Simulation summary

Calculations on an antipolar Pbca ZrO2 (010) slab in vacuum (6 cation layers) (indexed with a = 10.1 Å, b = 5.3 Å, c = 5.1 Å, coverage of 5 H2O per 51 Å² on each surface) with LDA on r²SCAN+rVV10 geometries (remark: the same calculation in r2SCAN+rVV10 missed its lab check; the bare film is only metastable) yield an average adsorption energy E_ads per H2O molecule, referenced to the clean slab (negative if favourable) of -1.600 eV.
Calculations on an unsupported (011) nanosheet comprising 8 cationic layers of orthorhombic Pca21-Hf0.5Zr0.5O2 ([001] polar axis, Hf and Zr on alternating atomic planes, pristine surfaces) with one-shot HSE06 on r²SCAN+rVV10 orbitals and geometries (remark: not checked against measurements; includes the effect of the field from its faces' net charge; it may have no barrier to the lower form; only metastable) yield a surface excess energy per unit area relative to the parent crystal, averaged over both sides of 1.636 J/m^2 and an energy difference E − E_m (m: bulk monoclinic P21/c phase) of 544.4 meV per cation.
Calculations on H-terminated 4H-SiC(000-1) (one H per top C atom) after adsorption of 2.0 O per nm² (surface unit cell of 0.98 nm²) with HSE06//r²SCAN+rVV10 (remark: a rebuilt layer, which a real surface needn't reach; on the hexagonally stacked one of this polytype's two terraces; r2SCAN+rVV10 missed its lab check on level shifts) yield a valence-band maximum (VBM) of the upper half-slab on the absolute vacuum scale of -5.20 eV and a conduction band minimum of the slab's upper half relative to vacuum of -1.53 eV.
With ωB97M-V//r²SCAN+rVV10, we obtain for SiHMe3 adsorbed on hydroxylated bixbyite In2O3(111), with 3.4 bridging OH per nm² (intact molecule, surface coverage 0.56 nm^-2) (remark: not checked against measurements; at best metastable, as a reacted form is lower in r2SCAN+rVV10) an adsorption energy, negative when adsorption is favourable of -0.72 eV.
With rev-vdW-DF2, we obtain for HCl adsorbed on Ni/Si-terminated NiSi(111) precovered with 2.6 H per nm² (1.16 nm² cell) a sum of net atomic Bader charges over the adsorbate of -0.06 e, a ΔΦ_ads of 0.29 eV and a wavenumber of the stiffest harmonic adsorbate mode of 2568 cm⁻¹.
Calculations on an ordered alloy formed by replacing 1 out of every 8 Al atoms with B in aluminum nitride (P63mc) (B4 parent lattice, cell formula Al7BN8, cell symmetry P3m1, total charge 0, tensile axis [0001], uniaxial stress conditions) with RPBE (remark: the structure may change to another form before the highest stress) yield a true tensile stress σ at ε = 10.3% of 17.4 GPa, a true tensile stress σ at ε = 11.6% of 17.5 GPa, a true tensile stress σ at ε = 14.1% of 22.7 GPa, a true tensile stress σ at ε = 16.6% of 26.5 GPa and a true tensile stress σ at ε = 19.1% of 28.4 GPa.
Calculations on an N atom (in C8H24N4O3Ta; bonded to 2 C and Ta; accepting an H bond from O; N-C 1.43 to 1.47 Å, N-Ta 2.17 Å; one of 3 alike) of the adsorbed product of the step O-Ta(NMe2)4* + O3 → O-Ta(NMe2)3(NMeCH2-OOOH)* (earlier: Ta(NMe2)5 binds at O-H and loses NMe2 as HNMe2) on α-cristobalite SiO2(101) surface with 4.9 single silanol groups per nm² (coverage 0.61 × 10¹⁴ cm⁻²) with PBEsol ΔSCF on r²SCAN+rVV10 geometries (remark: not checked against measurements; the product may have lower forms) yield a shift of the N 1s binding energy relative to N bonded to 2 C and Ta in gaseous Ta(NMe2)5, mean over 5 alike atoms of 0.54 eV.
Calculations on a pair made of aluminum-site lanthanum and a hydrogen interstitial in α-alumina (R-3c) (charge 0, spin 1/2, about C1 symmetry, nucleus: La with 9 O at 2.14 to 2.89 Å and 1 H at 2.82 Å, part of the defect, 2.82 Å from the atom with the most spin) with r²SCAN on HSE06 geometries (remark: this charge is never the stable one; the isotropic part lacks core polarization) yield a ¹³⁹La Fermi contact hyperfine coupling of -13.8 MHz and a ¹³⁹La dipolar hyperfine term A_dip (A∥ = A_iso + 2A_dip) of -0.92 MHz.
With LAK on r²SCAN geometries, we obtain for an O atom (neighbours In at 2.08 Å (which has 5 O), In at 2.12 Å (5 O), In at 2.12 Å (6 O); 2.32 Å from the defect) at an O vacancy (charge +2; the missing O was bonded to 3 In and 1 Ga; nearest metals In at 2.4 Å, In at 2.5 Å, In at 2.5 Å, Ga at 2.5 Å and Ga at 3.2 Å) in a-InGaZnO (In:Ga:Zn = 1:4:1) (remark: such values missed their lab check; a learned potential made the glass; includes a lasting rearrangement of the glass) a C_Q(¹⁷O) of 4.52 MHz and a η (EFG) of 0.64.
With r²SCAN on r²SCAN+rVV10 geometries, we obtain for a C atom (in C2H5O; bonded to 3 H and C) of reacted EtOH (split into C2H5O (on Hf) and H (on O)) on bare a-HfO2 surface (coverage 0.84 × 10¹⁴ cm⁻²) (remark: one small patch, and a learned potential made the glass; other products may be lower) a Q_Bader of C (ground state) of 0.00 e, a QTAIM charge of C in the presence of the core hole, including the hole's charge of -1.13 e and a ΔN_Bader of the adsorbate (core-hole state minus ground state, overestimates charge transfer) of 0.12.
Calculations on the reaction Si-CH3 + HBr → Si-Br + CH4 of one molecule with one Si-CH3 bond in methylated silica glass (SiCOH) with three Si atoms per methyl group (simulation cell Si30C10O55H30) (single typical site: bond length 1.83 Å, Si under attack with 3 O and 1 C neighbors, departing C with 3 H and 1 Si neighbors and angles to the bond of 109°, 111° and 112°) with r²SCAN+rVV10 (remark: not checked against measurements; the glass is a bond-switching model) yield an E(pre-reaction complex) − E(empty glass) − E(free molecule) of -0.20 eV.
With r²SCAN, we obtain for aluminum arsenide (F-43m) (tensile loading in the [210] direction, uniaxial stress state) (remark: this method missed its lab check) an ideal tensile strength (first maximum of the true stress) of 17.0 GPa and a ratio of theoretical strength to Young's modulus (σ_th/E) of 0.167.